At the r2SCAN level, Eu2MoO4(AsO4) [I-4] shows a dNN(As–O) of 1.70 Å, a dNN(Mo–O) of 1.78 Å and a dNN(Eu–O) of 2.45 Å. According to r2SCAN, kappa-phase Hf9Mo4Co has a dNN(Hf–Co) of 2.54 Å, a Mo–Mo nearest-neighbor distance of 2.68 Å and a dNN(Hf–Mo) of 2.89 Å. According to r2SCAN, intermetallic YMo2Ga2 [I4/mmm] has a Ga–Ga nearest-neighbor distance of 2.46 Å, a dNN(Mo–Ga) of 2.64 Å and a dNN(Y–Ga) of 3.00 Å. At the r2SCAN level, LaAu4Al8Ge (lanthanum gold aluminum germanide) [I4/mmm] shows a dNN(Au–Al) of 2.57 Å, a dNN(Au–Ge) of 2.57 Å and a dNN(La–Ge) of 3.29 Å. At the r²SCAN+rVV10 level, RbTlTe2Se4 [I-42m] shows a dNN(Tl–Se) of 2.72 Å, a dNN(Te–Se) of 2.80 Å and a dNN(Rb–Se) of 3.47 Å. At the r²SCAN+rVV10 level, KPrGeSe4 [P21] shows a dNN(Ge–Se) of 2.32 Å, a dNN(Pr–Se) of 3.01 Å and a dNN(K–Se) of 3.32 Å. At the r2SCAN level, La3IrIn [P21/m] shows a dNN(La–Ir) of 2.79 Å and a dNN(Ir–In) of 2.92 Å. According to r2SCAN, Rb2B2P2O9 [P-1] has a dNN(B–O) of 1.39 Å, a dNN(P–O) of 1.49 Å and a dNN(Rb–O) of 2.85 Å. At the r²SCAN+rVV10 level, Cu2PuBr6 (copper plutonium bromide) [P21/c] shows a dNN(Cu–Br) of 2.36 Å and a dNN(Pu–Br) of 2.77 Å. At the r2SCAN level, Ti3RhAl2N (titanium rhodium aluminum nitride) [Fd-3m] shows a dNN(Ti–N) of 2.13 Å and a dNN(Rh–Al) of 2.49 Å. According to r2SCAN, intermetallic Co4PdPt3 [C2/m] has a Co–Co nearest-neighbor distance of 2.41 Å, a dNN(Co–Pt) of 2.59 Å and a dNN(Pd–Pt) of 2.68 Å. According to r2SCAN, intermetallic Au3Sn2 [Fdd2] has a dNN(Au–Sn) of 2.83 Å.